DFT results

At the r²SCAN+U level, RuCoCa2O6 (P-1) shows a m*_DOS (electrons) of 3.4 m0, a conduction band effective density of states Nc at 300 K of 1.6e+20 cm^-3, a CB1–CB2 separation within the CBM spin channel of 0.04 eV, an effective hole mass of 4.9 m0, a density of states effective mass of holes of 6.9 m0 and a NV (300 K) of 4.5e+20 cm^-3.
According to r²SCAN+rVV10, Rb8Br3Cl4 (C2/m) has a m*_DOS (electrons) of 0.71 m0, a conduction band effective density of states Nc at 300 K of 1.5e+19 cm^-3, a CB1–CB2 separation within the CBM spin channel of 0.99 eV, an effective hole mass of 3.5 m0, a density of states effective mass of holes of 3.5 m0 and a NV (300 K) of 1.7e+20 cm^-3.
According to r²SCAN+rVV10, IrLa6Br10 (P-1) has a m*_DOS (electrons) of 8.7 m0, a conduction band effective density of states Nc at 300 K of 6.4e+20 cm^-3, an effective hole mass of 2.0 m0, a density of states effective mass of holes of 1.9 m0 and a NV (300 K) of 6.5e+19 cm^-3.
At the r²SCAN+U+rVV10 level, NiCs2I4 (P4/mmm) shows a m*_DOS (electrons) of 16 m0, a conduction band effective density of states Nc at 300 K of 1.7e+21 cm^-3, a CB1–CB2 separation within the CBM spin channel of 0.29 eV, an effective hole mass of 1.8 m0, a density of states effective mass of holes of 4.4 m0 and a NV (300 K) of 2.3e+20 cm^-3.
According to r2SCAN, CdAg2F6 (P-1) has a m*_DOS (electrons) of 15 m0, a conduction band effective density of states Nc at 300 K of 1.5e+21 cm^-3, a CB1–CB2 separation within the CBM spin channel of 0.01 eV, an effective hole mass of 8.3 m0, a density of states effective mass of holes of 11 m0 and a NV (300 K) of 8.8e+20 cm^-3.
According to r²SCAN+U, FeCoY2O6 (C2/m) has a m*_DOS (electrons) of 0.81 m0, a conduction band effective density of states Nc at 300 K of 1.8e+19 cm^-3, a CB1–CB2 separation within the CBM spin channel of 0.22 eV, a spin splitting between the conduction band edges of 0.54 eV, an effective hole mass of 1.0 m0 and a density of states effective mass of holes of 1.1 m0.
According to r2SCAN, SnNiOS (P-1) has a m*_DOS (electrons) of 2.0 m0, a conduction band effective density of states Nc at 300 K of 7e+19 cm^-3, a CB1–CB2 separation within the CBM spin channel of 0.01 eV, an effective hole mass of 0.97 m0, a density of states effective mass of holes of 2.9 m0 and a NV (300 K) of 1.2e+20 cm^-3.
According to r²SCAN+U, VMgO3 (P-1) has a m*_DOS (electrons) of 15 m0, a conduction band effective density of states Nc at 300 K of 1.4e+21 cm^-3, a CB1–CB2 separation within the CBM spin channel of 0.01 eV, an effective hole mass of 8.6 m0, a density of states effective mass of holes of 10 m0 and a NV (300 K) of 8e+20 cm^-3.
At the r²SCAN+U level, MnCuFrF6 (P-1) shows a m*_DOS (electrons) of 5.5 m0, a conduction band effective density of states Nc at 300 K of 3.2e+20 cm^-3, a CB1–CB2 separation within the CBM spin channel of 0.33 eV, a spin splitting between the conduction band edges of 0.08 eV, an effective hole mass of 22 m0 and a density of states effective mass of holes of 11 m0.
According to r²SCAN+rVV10, Rb6I5 (C2/m) has a m*_DOS (electrons) of 2.7 m0, a conduction band effective density of states Nc at 300 K of 1.1e+20 cm^-3, a CB1–CB2 separation within the CBM spin channel of 0.76 eV, an effective hole mass of 3.3 m0, a density of states effective mass of holes of 3.3 m0 and a NV (300 K) of 1.5e+20 cm^-3.
According to r²SCAN+U+rVV10, AuFe2TlCl8 (P-1) has a m*_DOS (electrons) of 16 m0, a conduction band effective density of states Nc at 300 K of 1.7e+21 cm^-3, a CB1–CB2 separation within the CBM spin channel of 0.00 eV, an effective hole mass of 13 m0, a density of states effective mass of holes of 9.3 m0 and a NV (300 K) of 7.1e+20 cm^-3.
At the r2SCAN level, BiNaRbF6 (P-31c) shows a m*_DOS (electrons) of 7.8 m0, a conduction band effective density of states Nc at 300 K of 5.5e+20 cm^-3, a CB1–CB2 separation within the CBM spin channel of 0.00 eV, an effective hole mass of 22 m0, a density of states effective mass of holes of 18 m0 and a NV (300 K) of 1.9e+21 cm^-3.